{"formula": "orthorhombic PtTeY4(100) surface", "sg": "Pnma, no. 62", "xc": "r²SCAN", "γ_surf [J m-2]": 0.88}